Simulation summary

1. Ge₃Si₂Sn (Pmm2), neutral Si vacancy (VSi) (next to 2 Si and 2 Sn), 24-atom cell, from the pure elements: PET-OMat-S (machine-learned potential) formation energy 1.90 eV
2. Hf2WIrO8 (Cmmm), neutral O vacancy (next to 2 Hf and 1 Ir), 24-atom cell, from the pure elements: GGA-PBEsol (remark: doubtful) formation energy 4.45 eV
3. Mg₂NSnY (P4/mmm), neutral antisite Sn on the Y sublattice (SnY), 30-atom cell, from the pure elements: AM05 (remark: doubtful: it includes the strain energy of another functional's geometry) formation energy 3.80 eV
4. Ge₃Ni₄SiY₂ (P4̄m2), neutral Ni vacancy (VNi) (site 1 of 3), 30-atom cell, from the pure elements: GGA-PBEsol formation energy 1.33 eV
5. Co₇Ge₂Si₂ (P3m1), neutral Co vacancy (VCo) (site 2 of 7), 33-atom cell, from the pure elements: HSE (remark: doubtful: it includes the strain energy of another functional's geometry) formation energy -2.87 eV
6. Ta4NbMo2C7 (Cm), neutral C vacancy (next to 1 Mo, 2 Nb and 3 Ta), 42-atom cell, from the pure elements: HSE (remark: doubtful: it includes the strain energy of another functional's geometry) formation energy 0.03 eV
7. Fe₆Ge₂Si (P31m), neutral Fe vacancy (VFe) (13-fold site), 27-atom cell, from the pure elements: r2SCAN+rVV10 formation energy 1.02 eV
8. TaW4Mo (P21/m), neutral W-on-Ta antisite, 24-atom cell, from the pure elements: r²SCAN formation energy 0.43 eV
9. MoNb₃W₂ (P4mm), neutral W vacancy (VW) (14-fold site), 24-atom cell, from the pure elements: vdW-DF-C09 (remark: doubtful: it includes the strain energy of another functional's geometry) formation energy 4.21 eV
10. HfIrMoZr (F4̄3m), neutral Ir vacancy (VIr), 32-atom cell, from the pure elements: HSE (remark: doubtful: it includes the strain energy of another functional's geometry) formation energy 4.93 eV
11. LaRuGe (P4/nmm), neutral Ru vacancy, 24-atom cell, from the pure elements: PET-MAD-S 1.6 (machine-learned potential) formation energy 1.09 eV
12. GeNi₃PtSi₃ (R3), neutral Pt vacancy (VPt), 32-atom cell, from the pure elements: DFT-LDA (remark: doubtful: it includes the strain energy of another functional's geometry) formation energy 1.12 eV